DFT results

HSE06 hybrid DFT predicts that tetragonal Pd₂PtGe [P4/mmm] has a calculated band gap with spin-orbit coupling of 0.00 eV.
HSE06 hybrid DFT gives orthorhombic PtTe₅ [Cmmm] a calculated band gap with spin-orbit coupling of 0.00 eV.